First-principles data

Q: What does DFT (LDA) give for Sn3S2BrCl (#8) (remark: doubtful: it relaxed to a cell whose proportions differ from the given one's by over 8%)?
A: The electron effective mass is 0.24 m₀.

Q: What does r2SCAN+rVV10 give for Sr2CdI6 (strontium cadmium iodide) (#12)?
A: The mh* (harmonic average over directions) is 0.762 m₀.